First-principles data

monoclinic ZrO2 (space group P21/c), Cd_Zr, charge -1, spin 1/2, about C1 symmetry, nucleus: Zr with 7 O at 1.99 to 2.32 Å, 4.71 Å from the atom with the most spin; PBEsol on HSE06 geometries (remark: this charge is never the stable one; the isotropic part is numerically unsure by about 3 MHz; the isotropic part lacks core polarization); isotropic ⁹¹Zr HFCC: -11.2 MHz